DFT results

Rb8Ga5H15 (Fd-3) | DFT (r2SCAN) | shear modulus: 9.1 GPa | Young's modulus: 22.1 GPa | Poisson ratio: 0.21 | density: 3.01 g/cm³ | hydrostatic bulk modulus: 12.9 GPa | universal anisotropy index: 0.11
Mo$_2$HoKO$_8$ (Pbcn, #60) | DFT (r2SCAN) | elastic constant (C11): 111 GPa | elastic constant (C12): 21.7 GPa | elastic constant (C13): 28.8 GPa | elastic constant (C22): 34.7 GPa | elastic constant (C23): 25.0 GPa | elastic constant (C33): 73.9 GPa